Simulation summary

formula, symmetry, theory, remark, ΔH_mix relative to InAl2As2Sb (Cm) and InGa2As2Sb (Cm) [meV atom⁻¹]
InAlGaAs2Sb, P1, optB88-vdW, doubtful: it includes the strain energy of another functional's geometry, 2.024